Simulation summary

Task: estimate the RPBE + transition-state theory with r2SCAN vibrations result for the Al-Hf compound Al3Hf [#139] (stoichiometric, D0_22 structure) (remark: the same calculation in r2SCAN missed its lab check on diffusion in compounds; a lower path may exist).
Answer: Arrhenius activation energy at 300 °C of the net-transport (not tracer) diffusivity of Al (in the basal plane) 2.02 eV, log10 of the net-transport (not tracer) diffusivity of Al in cm²/s at 100 °C (in the basal plane) -29.3, log10 of the net-transport (not tracer) diffusivity of Al in cm²/s at 300 °C (in the basal plane) -19.8 and log10 of the net-transport (not tracer) diffusivity of Al in cm²/s at 400 °C (in the basal plane) -17.1